Simulation summary

* Mg2AgAlTe4 [I-42m]: DFT-PBEsol (remark: without LO-TO splitting) top optical phonon 304 cm-1
* SnSi2Ge3 [Cm], (001)-plane biaxial strain: -2%: DFT-HSE06 theoretical band gap 0.61 eV
* Mg4ZnSe5 [I4/m]: WC (remark: doubtful) hole mass (harmonic mean over directions) 0.581 m_e
* PdNiBr6 [R-3]: revTPSS (remark: not the ground state) net moment 0.25 μB/atom
* WC-type ZrSe: vdW-DF density of states within about 0.2 eV of the Fermi level 0.107 states/eV per atom
* CaCdZn2Se4 [Pmm2]: DFT (LDA) (remark: doubtful: it includes the strain energy of another functional's geometry) energy of formation -0.85 eV/atom
* In2GaAlO6 [P-6m2]: DFT-PBEsol shear modulus (Hill average) 83.31 GPa, Young's modulus (Hill average) 218.3 GPa, elastic constant C11 289.4 GPa, elastic constant C12 152.6 GPa, elastic constant C13 136.0 GPa
* tellurium disulfide (TeS2) [R-3m], (0001)-plane biaxial strain: -3%: rVV10 energy relative to the unstrained cell 15.44 meV/atom, mean in-plane stress, positive in tension -3.370 GPa
* Ca2LaBiO6 [R-3]: HISS elastic constant C33 182.1 GPa, elastic constant C44 62.43 GPa, Poisson's ratio (Hill average) 0.281, longitudinal speed of sound in a polycrystal 6.048 km/s, transverse speed of sound in a polycrystal 3.338 km/s, elastic Debye temperature 448.3 K
* B3AlN4 [Cm]: DFT-PBEsol volume 7.3 Å³/atom
* Mg3Hg3S4Se2 [P3m1]: PET-OMAD-S+D3(BJ) (machine-learned potential) volume 24.2 Å³/atom
* LiYCl4 [C2/m], +1% strain applied along the [010] axis: DD-r2SCANH+SOC theoretical smallest direct gap 7.307 eV